Computed values

| crystal | space group | system | theory | result |
|---|---|---|---|---|
| WMoSe4 | - | sheet, +1.6% biaxial strain in its plane | GFN1-xTB (tight binding) | energy relative to the unstrained cell 5.339 meV/atom; mean in-plane stress, positive in tension 1.630 N/m |
| TiSiO4 (titanium orthosilicate) | Cmmm, No. 65 | ε_biax = +3% in the (001) plane | DFT (PBEsol) | energy relative to the unstrained cell 20.39 meV/atom; mean in-plane stress, positive in tension 11.35 GPa |
| CsCl | Pm-3m | -3% biaxial strain in the (110) plane | MS2 | energy relative to the unstrained cell 9.059 meV/atom; mean in-plane stress, positive in tension -1.303 GPa |
| Cu2SrO2 | I41/amd, No. 141 | ε_biax = -1% in the (110) plane | r2SCAN meta-GGA | energy relative to the unstrained cell 1.514 meV/atom; mean in-plane stress, positive in tension -1.450 GPa |
| In4PAs2Sb | Amm2, No. 38 | uniaxial [010] strain of +0.8% | DFT (PBE) | energy relative to the unstrained cell 0.398 meV/atom; uniaxial stress, positive in tension 0.519 GPa |
| TiSTe | - | two-dimensional crystal, isotropic in-plane strain of +2% | PET-OMAD-S (machine-learned potential) | energy relative to the unstrained cell 6.821 meV/atom; mean in-plane stress, positive in tension 1.477 N/m |
| Si6Ge5C | Cm, No. 8 | +5.4% [001]/[010] shear strain | DFT (PBEsol) | energy relative to the unstrained cell 11.82 meV/atom; shear stress 3.654 GPa |
| SnSi3O8 | Cmmm, No. 65 | uniaxial [100] strain of +1.2% | SCAN | energy relative to the unstrained cell 1.755 meV/atom; uniaxial stress, positive in tension 5.794 GPa |
| TiO2-II | Pbcn | -0.5% uniaxial strain along [001] | PET-MAD-S 1.6 (machine-learned potential) | energy relative to the unstrained cell 0.212 meV/atom; uniaxial stress, positive in tension -1.343 GPa |
| Mg2GeSnN4 | Pc, No. 7 | ε_biax = -1% in the (001) plane | MACE-MPA-0 (machine-learned potential) | energy relative to the unstrained cell 1.896 meV/atom; mean in-plane stress, positive in tension -2.296 GPa |
| marcasite-type osmium diphosphide | - | ε = +1.6% along [010], all other strain components zero | CHGNet 0.3.0+D3(BJ) (machine-learned potential) | energy relative to the unstrained cell 3.006 meV/atom; uniaxial stress, positive in tension 3.977 GPa |
| nevskite (BiSe) | P-3m1 | +0.5% biaxial strain in the (0001) plane | DFT-LDA | energy relative to the unstrained cell 0.335 meV/atom; mean in-plane stress, positive in tension 0.409 GPa |
| TiHfSr2O6 | Pmm2, No. 25 | +4.5% [010]/[100] shear strain | PET-MAD-S 1.6 (machine-learned potential) | energy relative to the unstrained cell 7.681 meV/atom; shear stress 4.200 GPa |
| AlInPSb | Pmm2, No. 25 | ε_biax = -0.75% in the (010) plane | DFT (PBE) | energy relative to the unstrained cell 1.285 meV/atom; mean in-plane stress, positive in tension -0.840 GPa |
| Zn3SiO5 | P4/nmm, No. 129 | ε_biax = +1% in the (001) plane | PET-OMAD-S (machine-learned potential) | energy relative to the unstrained cell 1.271 meV/atom; mean in-plane stress, positive in tension 1.900 GPa |
| HfZr2TiO8 | C222 | +1% biaxial strain in the (001) plane | r2SCAN meta-GGA | energy relative to the unstrained cell 1.420 meV/atom; mean in-plane stress, positive in tension 1.887 GPa |
| In4P2AsSb | R3m | +1.6% biaxial strain in the (0001) plane | PET-MAD-S 1.6 (machine-learned potential) | energy relative to the unstrained cell 4.922 meV/atom; mean in-plane stress, positive in tension 1.712 GPa |
| Cs2PbSnI6 | P4/m | -3% biaxial strain in the (001) plane | PET-OMAD-S (machine-learned potential) | energy relative to the unstrained cell 9.198 meV/atom; mean in-plane stress, positive in tension -1.164 GPa |
| BC2N | P2221, No. 17 | ε_biax = -0.8% in the (010) plane | DFT (PBE) | energy relative to the unstrained cell 2.304 meV/atom; mean in-plane stress, positive in tension -7.834 GPa |
| AlGa5PAs5 | P3m1, No. 156 | uniaxial [1-100] strain of +0.5% | GFN1-xTB (tight binding) | energy relative to the unstrained cell 0.137 meV/atom; uniaxial stress, positive in tension 0.395 GPa |
| Co2LiNaO4 | Pmm2, No. 25 | ε = -2.4% along [001], all other strain components zero | PET-OMAD-S (machine-learned potential) | energy relative to the unstrained cell 1.492 meV/atom; uniaxial stress, positive in tension -1.974 GPa |
| Ba3Ti2SnO9 | Pmm2 | +3% uniaxial strain along [010] | MACE-MPA-0 (machine-learned potential) | energy relative to the unstrained cell 7.011 meV/atom; uniaxial stress, positive in tension 5.266 GPa |
| MoW3Ge2Si6 | C2/m, No. 12 | ε_biax = -1% in the (100) plane | PET-OMat-S (machine-learned potential) | energy relative to the unstrained cell 3.916 meV/atom; mean in-plane stress, positive in tension -4.552 GPa |
| ZnCdSSe | Pmm2, No. 25 | ε = +3.6% along [010], all other strain components zero | CHGNet 0.3.0 (machine-learned potential) | energy relative to the unstrained cell 6.819 meV/atom; uniaxial stress, positive in tension 2.233 GPa |
| Al2SeS | P-6m2, No. 187 | ε_biax = +2.25% in the (0001) plane | MACE-MPA-0+D3(BJ) (machine-learned potential) | energy relative to the unstrained cell 8.080 meV/atom; mean in-plane stress, positive in tension 2.337 GPa |
| FeCr2S2Se2 | C2/m | +1.6% biaxial strain in the (001) plane, other dimensions held | MACE-MPA-0 (machine-learned potential) | energy relative to the unstrained cell 3.249 meV/atom; mean in-plane stress, positive in tension 1.838 GPa |
| Ag4Na4SeSTe2 | I4mm, No. 107 | ε_biax = +3.6% in the (001) plane | PET-OMat-S+D3(BJ) (machine-learned potential) | energy relative to the unstrained cell 9.764 meV/atom; mean in-plane stress, positive in tension 1.775 GPa |
| CuCoTi2 | P4/mmm, No. 123 | uniaxial [100] strain of +1% | EAM (force field) | energy relative to the unstrained cell 0.238 meV/atom; uniaxial stress, positive in tension 0.569 GPa |
| SnMgAs2 | R3m, No. 160 | uniaxial [0001] strain of -1.5% | DFT (PBEsol) | energy relative to the unstrained cell 1.134 meV/atom; uniaxial stress, positive in tension -0.884 GPa |
| Cd6S3Se2Te | Cm | -1.5% uniaxial strain along [001] | DFT (PBEsol) | energy relative to the unstrained cell 0.803 meV/atom; uniaxial stress, positive in tension -0.561 GPa |
| Zn4GeSiO8 | I-4, No. 82 | ε = +4.5% along [100], all other strain components zero | DFT (PBEsol) | energy relative to the unstrained cell 11.46 meV/atom; uniaxial stress, positive in tension 7.415 GPa |
| RuCaBaO4 | I4mm, No. 107 | ε_biax = -1% in the (001) plane | CHGNet 0.3.0 (machine-learned potential) | energy relative to the unstrained cell 1.305 meV/atom; mean in-plane stress, positive in tension -1.386 GPa |